DFT results

antiperovskite Sr3SnO (space group Pm-3m, no. 221) (+1.2% biaxial strain in the (001) plane) was studied in MACE-MPA-0 (machine-learned potential), where its lowest optical phonon at the zone centre (negative if imaginary) equals 71.18 cm⁻¹.
chalcopyrite CuGaTe2 (space group I-42d, no. 122) (+3% uniaxial strain along [100]) was studied in HISS+SOC, where its lowest optical phonon at the zone centre (negative if imaginary) equals 60.66 cm⁻¹.
Within LDA, Ca6Se3O2 (space group C2/m) (+1% biaxial strain in the (001) plane) is found to have a lowest optical phonon at the zone centre (negative if imaginary) of 77.43 cm⁻¹.
Within PBEsol, Rh2 Ti1 (space group Cmmm, no. 65) (+1% biaxial strain in the (001) plane) is found to have a lowest optical phonon at the zone centre (negative if imaginary) of 108.4 cm⁻¹.
Within MACE-MPA-0 (machine-learned potential), Fe3CoPt2 (space group P4/mmm) is found to have a lowest optical phonon at the zone centre (negative if imaginary) of 67.22 cm⁻¹.
Within PET-OMAD-S (machine-learned potential), Au2 Sb1 Si1 (space group R-3m, no. 166) is found to have a lowest optical phonon at the zone centre (negative if imaginary) of 74.88 cm⁻¹.
Within r2SCAN, Si-III (at 8 GPa) (remark: doubtful: differences from other cells or methods may come from unequal k-meshes, smearings or other settings) is found to have a lowest optical phonon at the zone centre (negative if imaginary) of 166.5 cm⁻¹.
Al1 Cu2 Y3 (space group P4/mmm, no. 123) was studied in SevenNet-l3i5 (machine-learned potential), where its lowest optical phonon at the zone centre (negative if imaginary) equals 53.43 cm⁻¹.
Within HSE06, As1 Ru1 Te1 (space group P21/c, no. 14) (+5.4% shear strain between [100] and [010]) is found to have a lowest optical phonon at the zone centre (negative if imaginary) of 103.1 cm⁻¹.
Within LDA, rutile VO2 (space group P42/mnm, no. 136) (at 4.5 GPa) is found to have a lowest optical phonon at the zone centre (negative if imaginary) of -194.8 cm⁻¹.
Within HSE06+D3(BJ), pyrophyllite dehydroxylate (Al2Si4O11) is found to have a lowest optical phonon at the zone centre (negative if imaginary) of 79.41 cm⁻¹.
cinnabar-phase CdTe was studied in PET-MAD-S 1.6 (machine-learned potential), where its lowest optical phonon at the zone centre (negative if imaginary) equals 26.46 cm⁻¹.
Cu1 H1 Se1 (space group P-1, no. 2) was studied in r²SCAN+D3(BJ), where its lowest optical phonon at the zone centre (negative if imaginary) equals 87.81 cm⁻¹.
Within HSE06, Al1 As2 Ga5 Sb4 (space group P3m1, no. 156) is found to have a lowest optical phonon at the zone centre (negative if imaginary) of 32.98 cm⁻¹.
BeMg4S3Te2 (space group R3m) was studied in PBEsol, where its lowest optical phonon at the zone centre (negative if imaginary) equals 19.60 cm⁻¹.
Within HSE06, TiCr5 (space group C2/m) (-0.8% biaxial strain in the (010) plane) is found to have a lowest optical phonon at the zone centre (negative if imaginary) of 201.0 cm⁻¹.